Computed values

formula	space group	case	functional	calculated min. direct gap [eV]
ZnMgSi2O6	Cm	on the lattice of MgZnGe2O6	PBE	1.769